Simulation summary

Compound  Space group  Theory  Remark  Magnetic moment [μ_B/atom]
TlRb2Ge3F9  #156  r2SCAN meta-GGA  -  0.00
PdRuSrAs2  #119  r2SCAN meta-GGA  the magnetic order is undecided  0.03